Computed values

Q: What does DFT-PBEsol give for the Hf5N4(100) surface (space group I4/m) (film thickness 3.5 Å)?
A: The WF is 2.83 eV.

Task: estimate the HSEsol result for the (11-20) surface of TaFeGe (space group P63mc) (6.1 Å film) (remark: doubtful).
Answer: WF 4.64 eV

Q: What does DFT-PBEsol give for the Ir8Cu(100) surface (space group I4/mmm) (film thickness 12.1 Å)?
A: The WF is 5.04 eV.

Q: What does r2SCAN+SOC give for the (11-20) surface of CaYPt4Sn2 (space group P-6m2) (6.8 Å film)?
A: The WF is 3.98 eV.

Q: What does r2SCAN+SOC give for the (110) surface of TaW2Mo8 (space group C2/m) (8.3 Å film)?
A: The WF is 4.12 eV.

Q: What does vdW-DF-cx give for the Zr2PtGe2(100) surface (space group C2/m) (film thickness 8.9 Å)?
A: The WF is 3.78 eV.

Task: estimate the r2SCAN+D3(BJ) result for the (010) surface of CaMg3Zn (space group P21/m) (8.5 Å film).
Answer: WF 3.37 eV

In experiments on Ir (Fm-3m), the work function is 5.3 eV (polycrystal, Richardson value with fitted prefactor, thermionic emission).
Task: estimate the DFT-PBEsol result for the iridium(311) surface (film thickness 3.5 Å).
Answer: WF 5.29 eV